First-principles data

[hybrid DFT (HSE06)] Co2Pt3Ni [P1]: density of states within about 0.4 eV of the Fermi level = 0.285 states/eV per atom, spin polarisation near the Fermi level = -10.24 %, largest spin moment on one atom = 2.236 μB
[r2SCAN+rVV10] AuAgCuIn3 [C2/m]: density of states within about 0.4 eV of the Fermi level = 0.319 states/eV per atom